Computed values

K5Nb(CN)8 in I-4 / r2SCAN meta-GGA / ΔHf -0.33 eV atom⁻¹
YFeI in P6_3/mmc / r2SCAN+rVV10 / ΔHf -0.69 eV atom⁻¹
RbAu3Sn2 in C2/c / r2SCAN meta-GGA / ΔHf -0.24 eV atom⁻¹
Na2CdPb in F-43m / r2SCAN meta-GGA / ΔHf -0.23 eV atom⁻¹
Nb3Au2 in I4/mmm / GGA-PBE / ΔHf -0.17 eV atom⁻¹
LaCu(CN2)S in Cmcm / HSEsol / ΔHf -0.84 eV atom⁻¹
LiBaP in P6_3/mmc / LAK / ΔHf -1.06 eV atom⁻¹
LuOs2Si2 in I4/mmm / GGA-PBE / ΔHf -0.66 eV atom⁻¹
B1 AlN / r2SCAN meta-GGA / ΔHf -1.46 eV atom⁻¹; vs measured: AlN (P63mc): formation enthalpy = -75 kcal/mol, or -1.63 eV/atom (298 K)
LaCu3Fe4O12 in Im-3 / r2SCAN meta-GGA / ΔHf -1.58 eV atom⁻¹
Sr2NiTeO6 in P21/c / r2SCAN meta-GGA / ΔHf -2.14 eV atom⁻¹
Y6Se11 in Pm / r2SCAN meta-GGA / ΔHf -1.91 eV atom⁻¹